Computed values

Crystal, Symmetry, Case, Functional, Remark, Result, measured
LaRu2Ga2B, P4/mmm, "neutral Ga vacancy, 24-atom supercell", HSE, -, density of states within about 0.4 eV of the Fermi level 0.331 states/eV per atom, -
Ba2CuZn3Sn4, C222, "Al on the Sn site (site 1 of 3), substituted fraction x = 1/12", HSE, doubtful, density of states within about 0.4 eV of the Fermi level 0.278 states/eV per atom, -
CaRh2Al2(100) surface, P4/nmm, 6.4 Å thin film, LDA, -, density of states within about 0.2 eV of the Fermi level 0.463 states/eV per atom, -
Ta2NbW5, I4/mmm, "(100) surface, 11.3 Å film", HSE, -, calculated band gap 0.00 eV, -
GeO2(100) surface, Pnma, 9.7 Å thin film, HSE12, -, calculated band gap 5.14 eV, "bulk GeO2 (rutile, P42/mnm): band gap = 4.6 eV"
In4AlP2Sb3, C2, -, PET-MAD-S 1.6 (machine-learned potential), -, shear modulus (Hill average) 25.90 GPa; Young's modulus (Hill average) 66.75 GPa; Poisson's ratio (Hill average) 0.288; Vickers hardness (empirical estimate) 3.912 GPa; longitudinal speed of sound in a polycrystal 4.124 km/s; transverse speed of sound in a polycrystal 2.249 km/s, -
Ge4S2SeTe(010) surface, P2_1/m, 9.8 Å thin film, GGA-PBEsol, -, mean distance to the nearest neighbour 2.475 Å; distance between the film's outermost nuclei 8.160 Å; shortest distance between two atoms 2.265 Å, -
WRh3, P6_3/mmc, "Nb on the Rh site, substituted fraction x = 1/18", GGA-PBEsol, -, density of states within about 0.4 eV of the Fermi level 0.739 states/eV per atom, -
Ba3Lu2O6, I4/mmm, -, MACE-MPA-0+D3(BJ) (machine-learned potential), -, lowest optical phonon at the zone centre (negative if imaginary) 50.06 cm⁻¹, -
Ta3W3C2N4, P3m1, "neutral C vacancy (next to 6 W), 48-atom cell", HSE, -, density of states within about 0.4 eV of the Fermi level 0.134 states/eV per atom, -
Fe3Co2Si3, Cmmm, -, r²SCAN, -, volume 10.6 Å³/atom, -
TiS3, P2_1/m, "Al on the S site (site 2 of 3), substituted fraction x = 1/24", r2SCAN+D3(BJ), doubtful, net spin moment of the cell 0.983 μB; largest spin moment on one atom 0.267 μB, -